DFT results

Pb3Si4C5Ge2 (Cm) was studied in MACE-MPA-0 (machine-learned potential) (remark: without LO-TO splitting), where its ω_max(Γ) equals 737 cm^-1. Within GGA-PBE, Cu9Cr2Sb3 (Pm) is found to have a formation energy of 0.14 eV atom⁻¹. Within DFT-LDA, an ultrathin sheet of NbBiSe4 (+1.5% uniaxial strain in its plane, at right angles to a shortest lattice vector) is found to have an E_strain of 1.001 meV atom⁻¹ and a uniaxial membrane stress (negative in compression) of 0.643 N/m. AuLa4LiO8 (Cmmm) was studied in r2SCAN0, where its calculated E_g^dir equals 3.903 eV.